Computed values

According to PBEsol ΔSCF on r2SCAN+rVV10 geometries, a surface Ti atom (bonded to 6 O, and to O of the adsorbate; 1.4 Å below the adsorbate-free surface's top heavy atom) beside adsorbed atomic O on bare TiO2 anatase (101) surface (coverage 0.86 per nm²) (remark: less sure for a transition metal in a compound) has a core-level Ti 2p3/2 binding-energy shift (relative to the substrate's own line) of 0.21 eV.